Calculated properties

F-terminated α-cristobalite SiO2(101) (4.9 F nm⁻²), etch step (*O)2SiF2 + COF2(g) → (*O)SiF3 + *OCOF (COF2 breaking the Si-O back bond; once the site has reacted with 1 HF), cell area 1.63 nm² by r²SCAN+rVV10 -> ΔE_ZPE, adsorbed reactant to TS -0.01 eV, zero-point energy correction to the TS energy with respect to the isolated reactants 0.01 eV, ΔZPE for reactant adsorption 0.02 eV, ZPE(product) − ZPE(separated reactants) 0.05 eV
Si(100)-(2×1) passivated with one Cl per dimer atom (two per dimer), etch step (*Si)2(*SiCl)Si• + C2F6(g) → (*Si)2(*SiCl)SiF + CF3(CF2)(g) (the dangling bond taking F from C2F6), 1.18 nm² supercell by r²SCAN+rVV10 -> ZPE(TS) − ZPE(adsorbed state) -0.07 eV, ZPE correction to the transition-state energy (vs. separated reactants) -0.05 eV, ΔZPE of adsorption before reaction 0.01 eV, ΔE_ZPE for the reaction, from isolated reactants to isolated products -0.05 eV